- zircon-type HfSiO4, P-on-Si substitution, net magnetization 1 μB (q = 0), 0 μB (q = -1): r2SCAN (remark: one charge is never the lowest (negative U); it has rearranged away from the named sites; one vibration describes it poorly; such barriers missed their lab check, and real ones can be far lower) classical electron capture barrier at charge 0 from the configuration coordinate diagram 0.01 eV, Marcus barrier for electron capture in charge state 0 0.03 eV, ΔE_b for hole capture, q = -1 (classical, from potential energy curves along the configuration coordinate) 0.54 eV, Marcus barrier for hole capture in charge state -1 0.24 eV
- gas-phase ion-pair formation e⁻ + Sn(dmamp) → Sn⁻ + dmamp⁺ (rearranged) + e⁻, dmamp: 1-dimethylamino-2-methyl-2-propoxo: ωB97M-V//ωB97X-D3(BJ) (remark: not checked against measurements) thermodynamic threshold (T = 0 K) 7.26 eV
- 4H-SiC, Cd-on-C substitution, 2b site, CN = 4 (Si), d_avg = 1.88 Å: r2SCAN with HSE06 band edges ZPL (e⁻ capture at q = +2) 1.59 eV, E_rel (e⁻ capture at q = +2) 0.22 eV, average phonon energy ⟨ħω⟩ for electron trapping at a defect of charge +2 78 meV, S (Huang–Rhys, lower bound) for e⁻ capture at q = +2 2.7, classical electron capture barrier ΔE_b (initial charge +2) 2.19 eV, emission FWHM at room temperature for electron capture in charge state +2 0.32 eV
- aq. reaction producing GeCl3(OOH) + GeH3(OH) from H2O2 + GeCl3(OGeH3), in pure water, 1 M undissociated molecules, continuum solvation only: PBE0-D3(BJ)/SMD//B3LYP-D4 (remark: checked against only a few measurements) Δ_rG(25 °C) 31.4 kJ mol⁻¹